DFT results

Calculations on an isolated sheet of Nb2S3Te (uniaxial strain of +1.6% parallel to the shortest primitive vector) with r2SCAN yield an in-plane strain perpendicular to the loading direction of -0.474 %.
With r2SCAN, we obtain for a sheet of WReSeS3 (-1% uniaxial strain along a shortest lattice vector) an in-plane strain perpendicular to the loading direction of 0.235 %.